## Ba2ZrSnN4 [I-4, No. 82]
GGA-PBEsol results
Debye temperature from elastic constants: 267.2 K